Simulation summary

Within HSE06 on r²SCAN+rVV10 geometries, Li/Ti co-doped zinc-blende AlN (8.33% Li and 16.7% Ti, as fractions of cation sites) (stress-free, Al36Ti8Li4N48 SQS supercell, one configuration) (remark: not checked against measurements) is found to have a highest filled level relative to the wurtzite phase's (aligned at the anions) of 0.45 eV and a lowest empty level relative to the wurtzite phase's (aligned at the anions) of -0.45 eV. wurtzite ZnS with 41.7% Cd on the cation sublattice (stress-free, Zn28Cd20S48 SQS supercell, one configuration) was studied in LDA (remark: not checked against measurements), where its electromechanical coupling kt² equals 0.9 %. Within rev-vdW-DF2, the dissociation of adsorbed SiH2I2 into adsorbed SiHI2 and H on PF3-precovered Ni/Si-terminated NiSi(111) (2.6 PF3/nm²) (surface cell area 1.16 nm²) (remark: this method missed its lab check on clean surfaces' barriers; it may split as it lands; the barrier may be too high, as the path starts above the reactants' lowest state; the layer rearranges into a higher form than its reference, and a lower one may exist) is found to have an activation barrier from the adsorbed reactant of 0.60 eV. InGaZnO4 (R3m) with Sr on 11.1% of the Zn sites (1.4×10²¹ cm⁻³) (crystal with Ga and Zn in separate layers, periodic array of neutral dopants, at the undoped r2SCAN lattice, no spin-orbit coupling) was studied in TASK on r²SCAN geometries (remark: the same calculation in HSE06 missed its lab check), where its calculated change in the band gap on doping (between the host-like band edges) equals 0.160 eV. Within ωB97M-V//ωB97X-D3(BJ), the product-side complex in the gas-phase protolytic ligand exchange Hf(CH3O)4 + CH3SH → Hf(CH3O)3(CH3S) + CH3OH (calculated as a singlet) (remark: not checked against measurements) is found to have an enthalpy at 298 K relative to the separated reactants of -14.0 kJ/mol. Y on Hf's site next to a vacancy of O in HfZrO4 [Pc] (polar orthorhombic phase, Hf and Zr in alternate (001) planes, charge 0, spin 1/2, on the O site with 2 Hf and 1 Zr at a mean 2.11 Å, about C1 symmetry, nucleus: Zr with 6 O at 2.03 to 2.22 Å, with the most spin) was studied in PBEsol on HSE06 geometries (remark: the isotropic part lacks core polarization), where its axial ⁹¹Zr hyperfine coupling b (A∥ = a + 2b) equals -12.7 MHz. Within harmonic transition-state theory on RPBE//rev-vdW-DF2, cleavage of hydrogen from surface-bound COOH, with CO2 and H both staying adsorbed, on Ni2Al3(10-11) terminated by aluminum is found to have a log10 of the forward rate constant in s⁻¹ (200 °C) of 2.3, a log10 of the forward rate constant in s⁻¹ (300 °C) of 4.1, a log10 of the forward rate constant in s⁻¹ (400 °C) of 5.4 and a log10 of the backward rate constant in s⁻¹ (300 °C, per site at unit coverages) of -2.7. a 4-atom Re cluster on bare β-Mo2N(001) (not reacted with the substrate) was studied in RPBE (remark: the same calculation in r2SCAN+rVV10 missed its lab check; rests on an intact structure that is metastable against reacting with the surface), where its energy of the heaped or upright form less the flat-lying form equals 0.47 eV. Within rev-vdW-DF2//r²SCAN+rVV10, the reaction OH(surface) + 1/2 Br2(g) → Br(surface) + 1/2 O2(g) + 1/2 H2(g) on hydroxylated monoclinic ZrO2(001) with a bridging OH coverage of 7.5 per nm², in which 3.7 OH per nm² have been replaced by Br (1.07 nm² surface cell) (remark: not checked against measurements) is found to have a mean reaction energy (from zero up to this coverage) of 1.98 eV. the reaction RuCl4* + Zn* → RuCl3* + ZnCl* on Ru(0001) precovered with 15.7 Zn per nm² (1.02 nm² cell) was studied in r²SCAN+rVV10//rev-vdW-DF2 (remark: the same calculation in rev-vdW-DF2 missed its lab check on clean surfaces' barriers; the path's real top is probably higher; the clean surface's value is doubtful; the barrier may be too low, as DFT didn't follow the whole path; only an estimate, as no saddle converged), where its energy of the transition state less that on the clean surface, both relative to the gas equals 2.85 eV. wurtzite Al0.67Sc0.33N with Zn on 8.33% of the cation sites and Si on 8.33% of the cation sites (stress-free, one quasi-random Al24Sc16Si4Zn4N48 cell) was studied in HSE06 on r²SCAN+rVV10 geometries (remark: this method missed its lab check), where its calculated band gap (counting any defect levels) equals 3.72 eV. the reaction Rh(EtCp)(chd)* + O* → Rh(cyclo[C(CHCH3)CHCHCHCH])(chd)* + OH* on Rh(111) (chd: 1,3-cyclohexadiene) was studied in harmonic transition-state theory on RPBE//rev-vdW-DF2 (remark: an adsorbate's ring lies on the surface, and has nearly left its metal), where its log10 of the backward rate constant in s⁻¹ (300 °C, per site at unit coverages) equals 0.6. Within r²SCAN, an In atom (bonded to 6 O; to 5 O without the defect; 3.68 Å from the defect) at an O vacancy with one H 3.9 Å away (charge -1; as H on metal; the missing O was bonded to 1 In and 3 Zn; the metals nearest to the vacant site are In at 1.7 Å, Zn at 1.8 Å, In at 2.4 Å, In at 2.5 Å and Zn at 3.2 Å) in amorphous indium-zinc oxide (1:2 In:Zn) (remark: such values missed their lab check, which had only other elements; a learned potential made the glass; it may ionize in a larger cell; metals trap two of the electrons, and in HSE06 such forms are almost never as stable as charge +1; includes a lasting rearrangement of the glass) is found to have a quadrupole coupling C_Q of ¹¹⁵In of -221 MHz and a field-gradient asymmetry η of 0.57. the reaction SiH2I2* → SiH2I* + I* on Si-terminated tetragonal MoSi2(112) precovered with 6.5 Br per nm² (1.24 nm² cell) was studied in harmonic transition-state theory on rev-vdW-DF2 (remark: this method missed its lab check on clean surfaces' barriers; the surface itself rearranges; the layer has a lower arrangement that the search missed; the barrier may be too high, as the path starts above the reactants' lowest state; the layer rearranges into a higher form than its reference, and a lower one may exist), where its log10 of the forward rate constant in s⁻¹ (200 °C) equals -10.2, its log10 of the forward rate constant in s⁻¹ (300 °C) equals -6.3 and its log10 of the forward rate constant in s⁻¹ (400 °C) equals -3.5. Within B2GP-PLYP-D3(BJ)//ωB97X-D3(BJ), gaseous Mn(NH2)(CO)3⁺ (sextet, cation of: amidotricarbonylmanganese) (remark: a ground state's spin is unsure) is found to have an electronic energy of the quartet relative to the sextet of 0.51 eV. Within harmonic transition-state theory on rev-vdW-DF2, the reaction SiH2Cl2* → SiH2Cl* + Cl* on Si-terminated TaSi2(10-12) precovered with 9.2 Cl per nm² (1.53 nm² cell) (remark: this method missed its lab check on clean surfaces' barriers; the surface itself rearranges; the layer rearranges into a higher form than its reference, and a lower one may exist; an adsorbed state may be short-lived; the layer has a lower arrangement that the search missed; counts from the reactant's rearranged layer; the top may be too high, as its layer is in a higher form than the reactant's; may include a further rebuilding of the surface; the layer is metastable; only an estimate, as no saddle converged) is found to have a log10 of the backward rate constant in s⁻¹ (300 °C, per site at unit coverages) of -2.0. Within HSE06 on r²SCAN geometries, bulk AlSb (F-43m) in which Mg substitutes for 6.25% of the Al (N_Mg = 1.1×10²¹ cm⁻³) (periodic impurity array (q = 0), undoped r2SCAN+rVV10 latt. params., w/o SOC) (remark: not checked against measurements) is found to have a Fermi level below the valence band edge (undoped host with as many holes in jellium) of 0.280 eV. Within r²SCAN with HSE06 band edges, the silver interstitial (Ag_i) in GaAl7N8 [Cm] (atomically ordered alloy) (remark: a lower state may be missing) is found to have a highest stable charge of 2 e and a lowest stable charge of -1 e. the aqueous conversion of [Bi(C4H5O6)(H2O)7]²⁺ (square antiprismatic, singlet, ligand bound by 1 carboxyl O, protonated at alcohol O ×2 and carboxyl O) to [Bi(C4H5O6)(H2O)5]²⁺ (pentagonal bipyramidal, singlet, ligand bound by 1 alcohol OH and 1 carboxyl O, protonated at alcohol O, carboxyl O and coordinated alcohol O) (balanced by liquid water; ligand, in any protonation state: L-tartrate) was studied in ωB97M-V/SMD//B3LYP-D4 with no outer waters (remark: not checked against measurements), where its standard Gibbs energy change at 25 °C equals 8.2 kJ/mol. An O atom (bonded to 1 In and 3 Zn at 1.93 to 2.10 Å) in amorphous In-Zn oxide (In:Zn = 1:5) (defect-free, quenched sample 6) was studied in r²SCAN (remark: such values missed their lab check; a learned potential made the glass), where its quadrupole coupling C_Q of ¹⁷O equals 2.52 MHz and its field-gradient asymmetry η equals 0.47. Within LAK on r²SCAN geometries, an O atom (neighbours Zn at 2.06 Å (which has 3 O), In at 2.12 Å (5 O), In at 2.17 Å (5 O), In at 2.33 Å (6 O); 2.72 Å from the defect) at an O vacancy (charge 0; the missing O was bonded to 1 In and 3 Zn; nearest metals Zn at 1.6 Å, Zn at 1.8 Å, Zn at 1.8 Å, In at 2.6 Å and Zn at 3.1 Å) in amorphous indium-zinc oxide (1:3 In:Zn) (remark: such values missed their lab check; a learned potential made the glass) is found to have a quadrupole coupling C_Q of ¹⁷O of -3.55 MHz and a field-gradient asymmetry η of 0.45. Within RPBE on rescaled r²SCAN geometries, an additional Cl atom in a-Ti35Al15N50 (avg. over cells, w/o ZPE) (remark: not checked against measurements; the glass itself settled at a saddle, which makes this unsure; a cell of the glass isn't fully settled; the settled glass's own saddles weren't calculated, which makes the barrier unsure; one hop may have a higher saddle; an unconverged hop may be higher; leaves out a cell with no converged saddle; for H in metallic glasses such barriers are mostly above the measured ones; a learned potential made the glass) is found to have an activation energy of permeation (per atom, from Cl2 gas) of 2.19 eV. A surface W atom (bonded to 10 W, and to C of the adsorbate; level with the adsorbate-free surface's top heavy atom) beside the adsorbed product of the step Et* → CH2=CH2* + H* (earlier: Et is adsorbed alone) on clean (110) surface of tungsten (adsorbed at a surface density of 0.88 × 10¹⁴ per cm²) was studied in r²SCAN+rVV10 (remark: the product may have lower forms), where its shortest bond length W-W equals 2.69 Å, its longest bond length W-W equals 3.18 Å and its bond length W-C (to the adsorbate) equals 2.46 Å. Within optB86b-vdW on r²SCAN geometries, vacancy-mediated cobalt diffusion in iridium monosilicide [Pnma] (at an Ir lattice site with a paired Ir vacancy, cell axes ordered b < a < c, rich limits bounded by the pure elements or by spontaneously forming vacancies, no competing compounds included) (remark: the same calculation in r2SCAN missed its lab check; diffusion in real samples may be far faster) is found to have an activation energy of diffusion with equilibrium vacancies (Ir-rich) of 4.19 eV and an activation energy of diffusion with equilibrium vacancies (Si-rich) of 2.89 eV.